r2SCAN run on a-InGaZnO (In:Ga:Zn = 1:1:2), Zn atom (bonded to 4 O; 3.19 Å from the defect) at an O vacancy holding two H (charge 0; as two H on metals; the missing O was bonded to 2 In and 2 Zn; nearest metals Zn at 1.8 Å, In at 2.2 Å, In at 2.4 Å, Zn at 3.0 Å and Ga at 3.4 Å) (remark: not checked against measurements; a learned potential made the glass; with the core hole its sign may differ) finished: initial-state contribution to the Zn 1s binding energy shift from the average over Zn atoms in the defect-free film = -0.39 eV, initial-state Zn 1s core-level binding energy shift relative to the same atom in the defect-free structure = -0.05 eV
optB88-vdW//r²SCAN+rVV10 run on clean molybdenum (110) surface, inhibitor layer of (dimethylamino)dimethyl(octyl)silane (bound by SiMe2(nOct)(NMe2) → SiC12H28N* + ½ H2), 1.54 nm² supercell (remark: r2SCAN+rVV10 missed its lab check on layers' densities and losses) finished: mean reaction energy of the molecules added between 0 and 0.7 per nm² = -2.17 eV, mean reaction energy of the molecules added between 0.7 and 1.3 per nm² = -1.83 eV, mean reaction energy of the molecules added between 1.3 and 2 per nm² = -1.21 eV, mean reaction energy of the molecules added between 2 and 2.6 per nm² = -0.81 eV, mean reaction energy of the molecules added between 2.6 and 3.3 per nm² = 3.29 eV
transition-state theory on optB88-vdW//r²SCAN+rVV10 run on amorphous HfO2 with 6.7 OH per nm², tetrakis(dimethylamido)hafnium adsorbed on a full inhibitor layer of butylphosphonic acid (bound by BuPO3H2 + OH* → PC4H10O3* + H2O; 3.3 per nm²), less one molecule per cell,, 1.19 nm² cell, gas at 10 Pa (remark: not checked against measurements; one patch of a glass that a learned potential made; with estimated vibrations) finished: log10 θeq of the intact molecule at 250 °C, neglecting reactions = -2.8
r2SCAN run on N on O's site near the interface of amorphous HfO2 on amorphous InGaZn4O7, 0.5 Å into the amorphous InGaZn4O7 from interface 1 (remark: one site in one model; shallow levels aren't counted) finished: thermodynamically stable charge state with EF at the valence band maximum of amorphous InGaZn4O7 = 1 e, stable charge state at the CBM of amorphous InGaZn4O7 = -1 e